DFT results

Compound; Symmetry; Method; Remark; net magnetic moment μ [μB/atom]
TlLuMg3S5; No. 10; r²SCAN+rVV10; -; 0.00
Gd2Au2Sn; P4/mbm; DFT-r2SCAN; -; 0.00
CeSn4As5; No. 166; DFT-r2SCAN; the magnetic order is undecided; 0.00
hafnium tritelluride (HfTe3); No. 11; r²SCAN+rVV10; -; 0.00